amorphous Ga-Zn-O with Ga:Zn = 5:1, O atom (bonded to 3 Ga; 2.76 Å from the defect) at interstitial H (charge -1; as H on metal; nearest metals Zn at 1.6 Å, Ga at 1.8 Å, Ga at 2.7 Å, Ga at 2.8 Å and Ga at 2.8 Å) / DFT-r2SCAN (remark: not checked against measurements; a learned potential made the glass; usually not the lowest form at this charge; without the cell's charged background, about 0.2 eV higher per unit of positive charge; with the core hole its sign may differ) / initial-state O 1s core-level binding energy shift relative to the O average in the defect-free film: 0.65 eV / change in the atom's initial-state O 1s binding energy on introducing the defect: -0.19 eV
interfacial N dangling bond backed by two Ga and one Al, with F added, in Si3N4 on the polar faces of Al0.25Ga0.75N, distance from interface 2 1.1 Å, within Al0.25Ga0.75N, (000-1) N-face in contact with Si3N4 / DFT-HSE06 (remark: one site in one model; the site was built around H, so may be tight; a lower structure may be missing; not checked against measurements) / passivation energy referenced to molecular F2 (negative = exothermic, EF at mid-gap of Al0.25Ga0.75N): -1.36 eV / energy of passivation by HF with release of 1/2 H2 (exothermic if negative), Fermi level at mid-gap of Al0.25Ga0.75N: 1.54 eV
oxygen vacancy near the a-HfO2/a-Al2O3 interface, site in the amorphous HfO2 film, 3.0 Å off interface 1, CN = 3 (Hf) / DFT-HSE06 (remark: one site in one model; a metastable level; this method missed its lab check) / defect level (+1/0) above EV of a-HfO2: 3.91 eV / Ec − E(+1/0), amorphous HfO2: 1.65 eV / defect level (+1/0) above EV of a-Al2O3: 4.07 eV / Ec − E(+1/0), amorphous Al2O3: 1.37 eV
amorphous In-Zn oxide (In:Zn = 2:1), O atom (neighbours In at 2.07 Å (which has 5 O), In at 2.19 Å (6 O), In at 2.29 Å (6 O), In at 2.40 Å (6 O)), defect-free, quenched sample 5, 1 eV broadening, energy scale calibrated to ZnO's measured peak / r2SCAN with a full core hole (remark: not checked against measurements; a learned potential made the glass) / maximum cross-section σ_max of the 1st of 2 O K-edge absorption peaks: 0.76 Mb / O K-edge absorption cross section at the 2nd of 2 peaks: 0.96 Mb
vacuum-separated HfO2 (010) slab containing 6 cation planes and constructed from the non-centrosymmetric orthorhombic structure (space group Pca2_1), P ∥ c, 2 × (O → 2 F) per face, 26 Å² cell / PBEsol on r2SCAN+rVV10 geometries (remark: not checked against measurements; the bare film is only metastable; it may have no barrier to the lower form; only metastable) / surface reaction energy for HF on the bare film, per O swapped for 2 F with H2O eliminated (negative if downhill): -2.361 eV
protolytic elimination of HCl from TaH2Cl3 + H2 to form TaH3Cl2 in the gas phase / ωB97X-D3(BJ) / internuclear separation of the reacting Ta–Cl bond in the first reactant: 2.28 angstrom / Mayer bond order in reactant 1 of the Ta–Cl bond involved in the reaction: 1.21 / Ta Hirshfeld charge (first reactant): 0.57 e / reacting H–H bond distance in reactant 2: 0.76 angstrom / H–H Mayer BO (reacting bond of reactant 2): 1.00
a shorted capacitor of wurtzite Al0.67Sc0.33N (0001) between Mo(110) electrodes, 8 cation planes thick, ordered alloy with zigzag chains of the rarer cation, bcc Mo strained to fit the film, abrupt single-domain model, with Hf in place of all the outermost cations at its top interface, polarized away from the top interface / r2SCAN+rVV10 (remark: not checked against measurements) / zero-field surface-normal polarization of the local structure at mid-thickness (layered hexagonal P6₃/mmc phase taken as P = 0): 109.2 μC/cm2 / electric displacement D at the film center: 110.6 μC/cm2 / perpendicular strain ε⊥ at the centre of the film, measured from bulk with the same in-plane lattice: 0.5 % / average out-of-plane polar cation–anion displacement in the bulk: 0.50 angstrom
amorphous In-Zn-O with In:Zn = 1:1, Zn atom (with a share of the trapped electrons; neighbours O at 1.87, 1.94 and 2.05 Å; nearest metal In at 2.71 Å; 2.23 Å from the defect) at an O vacancy (charge 0; the missing O was bonded to 1 In and 3 Zn; nearest metals In at 1.5 Å, Zn at 1.9 Å, Zn at 2.2 Å, Zn at 2.9 Å and Zn at 3.3 Å) / DFT-r2SCAN (remark: not checked against measurements; a learned potential made the glass; with the core hole its sign may differ) / initial-state Zn 1s core-level binding energy shift relative to the Zn average in the defect-free film: 0.66 eV / change in the atom's initial-state Zn 1s binding energy on introducing the defect: 0.61 eV
amorphous InGaZnO_x (In/Ga/Zn molar ratio 1/3/2), 19 O atoms (those within 4 Å of the defect) at an O vacancy with one H 3.6 Å away (charge -1; as H on metal; the missing O was bonded to 1 Ga and 3 Zn; the metals nearest to the vacant site are Zn at 1.2 Å, Ga at 1.6 Å, Zn at 2.4 Å, Ga at 3.0 Å and Ga at 3.5 Å) / DFT-r2SCAN (remark: not checked against measurements; a learned potential made the glass; metals trap two of the electrons, and in HSE06 such forms are almost never as stable as charge +1; without the cell's charged background, about 0.2 eV higher per unit of positive charge) / mean initial-state O 1s core-level shift (CLS) in binding energy vs. the same atoms without the defect: -0.04 eV
single Mo adatom on I-covered Cu(111) (θ_I = 0.25 ML) / r2SCAN+rVV10 (remark: not checked against measurements; the adatom is only metastable, as it can enter the surface; the adatom is metastable, as it's lower once it enters or rearranges the surface; it may sink or react before it hops; the added element's arrangement is assumed) / adatom migration barrier for hopping in the most favourable direction: 0.114 eV
the gas-phase oxidative addition Ir(EtCp)(CO) + CH3OH → IrH(CH3O)(EtCp)(CO) / PW6B95-D3(BJ)//ωB97X-D3(BJ) (remark: the same calculation in ωB97M-V missed its lab check on transition metals' reaction enthalpies; strong spin-orbit coupling is left out) / ΔH_rxn at 298 K: -140.7 kJ mol⁻¹
α-cristobalite SiO2(101) with a single-silanol density of 4.9 nm⁻², band of the antisymmetric N-C stretch of CH3 bonded to N (3 modes per cell) at the reacting site after the step Ge-O-H* + Hf(NMe2)4 → Ge-O-Hf(NMe2)3* + HNMe2 (earlier: GeCl4 binds at O-H and loses Cl as HCl, then H2O replaces the grafted group's Cl with OH, releasing HCl (three times)), computational cell 1.6 nm² in area / rev-vdW-DF2 (remark: such values missed their lab check in r2SCAN+rVV10; the product may have lower forms) / harmonic band position averaged over modes with intensities as weights: 1138 1/cm
protolytic elimination of HF from SiF4 + (CH3)2NNH2 to form SiF3NHN(CH3)2 in the gas phase / ωB97X-D3(BJ) / r_Si–N (new bond in product 1): 1.67 angstrom / Mayer bond order between the newly bonded Si and N atoms in the first product: 1.27 / q_Hirshfeld(Si) in product 1: 0.60 e / r_H–F (new bond in product 2): 0.93 angstrom / Mayer bond order (MBO) of the newly formed H–F bond in the second product: 0.97
amorphous In-Ga-O with In:Ga = 1:2, In atom (bonded to 6 O at 2.10 to 2.50 Å), defect-free quenched configuration #6 / r2SCAN with semicore states (remark: such values missed their lab check, which had only other elements; a learned potential made the glass) / ¹¹⁵In nuclear quadrupole coupling constant (C_Q): 197 MHz
bare TiC(100) surface, ordered monolayer of the carboxylic acid C5H10O2 (R-COOH → RCOO* + ½ H2, R = butyl), packing density 4.29 molecules/nm², 2 per supercell / r2SCAN+rVV10 on rev-vdW-DF2 geometries (remark: this kind of calculation missed its lab check; such changes were mostly too negative) / coating-induced work function change: -0.36 eV
amorphous InGaZnO_x (In/Ga/Zn molar ratio 2/1/3), O atom (bonded to 3 In and 1 Zn; 3.15 Å from the defect) at an O vacancy holding one H (charge +1; as H on metal; the missing O was bonded to 2 In, 1 Ga and 1 Zn; nearest metals Ga at 1.7 Å, In at 2.2 Å, In at 2.5 Å, Zn at 2.5 Å and Ga at 3.2 Å) / DFT-r2SCAN (remark: such values missed their lab check; a learned potential made the glass) / C_Q (e²qQ/h) of ¹⁷O: 2.47 MHz / EFG asymmetry parameter η: 0.75
wurtzite AlN, C_N-V_Al associate, total magnetic moment 1 μB for q = +3 and 0 μB for q = +2 / DD-r2SCAN (remark: it has rearranged away from the named sites; the same atoms are lower as another defect; an unsure charge correction; the carrier changes its orbital on the way; from an extrapolated curve; such barriers missed their lab check, and real ones can be far lower) / classical h⁺ capture barrier (CCD curve crossing, q_initial = +2): 0.04 eV
the gas-phase dissociative ionization e⁻ + SePhCl → SePh⁺ + Cl + 2 e⁻ / CCSD(T)//ωB97X-D3(BJ) (remark: not checked against measurements) / thermochemical threshold Eth(0 K): 10.78 eV
the reaction Al(C2H5)3Cl* → Al(C2H5)2Cl* + C2H5* on Al/Ru-terminated RuAl(110) / r2SCAN+rVV10//rev-vdW-DF2 (remark: the same calculation in rev-vdW-DF2 missed its lab check; a bond is so stretched that an adsorbate may be little more than its pieces; the slab's lower magnetic state isn't used) / activation energy from the adsorbed reactant: 0.54 eV
Si0.5Ge0.5(100)-(2×1):H, one H per dimer atom, with an Cl areal density of 1.6 nm⁻² replacing H, recoil ejection of SiCl from the surface, 8.05 eV of recoil energy imparted along the outward normal to the entire SiCl moiety, attached via 3 Si–Ge bonds with its Si lying 1.94 Å beneath the topmost atom, 1.22 nm² simulation cell, 0 K, single run / r2SCAN molecular dynamics / surface-normal KE of SiCl at 128.97 fs: 0.75 eV / surface-normal KE of SiCl at 166.37 fs: 0.49 eV
Ge(111) covered by 1 ML Br (one per top Ge atom), etch step (*Ge)3GeBr + Cl2(g) → (*Ge)2GeBrCl + *GeCl (Cl2 breaking the Ge-Ge back bond), periodic surface cell, 1.25 nm² in area / rev-vdW-DF2//r2SCAN+rVV10 (remark: not checked against measurements; other bonds change too) / reaction energy with the separated reactants as the zero of energy: -0.72 eV
pre-reaction complex of the gas-phase ligand exchange InCl3 + Ga(CH3)3 → In(CH3)Cl2 + Ga(CH3)2Cl, singlet state / r2SCAN-D4//ωB97X-D3(BJ) (remark: not checked against measurements) / enthalpy minus the summed enthalpies of the isolated reactants, all at 298 K: -47.6 kJ mol⁻¹
clean Mo(110) surface, band of the scissor of CH2 bonded to three Mo (one mode per cell) at the reacting site after the step Me* → CH2* + H* (earlier: Me is adsorbed alone), computational cell 1.1 nm² in area / rev-vdW-DF2 (remark: such values missed their lab check in r2SCAN+rVV10; the product may have lower forms) / vibrational frequency in the harmonic approximation: 1392 1/cm
4H-SiC [P63mc], F on C's site next to vanadium (V, which isn't a vacancy) on Si's site, 4H polytype, charge -1, Cs symmetry, atom: the defect's F, with 1 Si and 1 V as neighbours / DFT-r2SCAN / highest single-atom vibrational wavenumber with all other atoms frozen: 729 1/cm / Einstein wavenumber along the intermediate principal axis (all other atoms fixed): 252 1/cm / lowest principal Einstein frequency of the atom with the rest of the lattice held fixed: 175 1/cm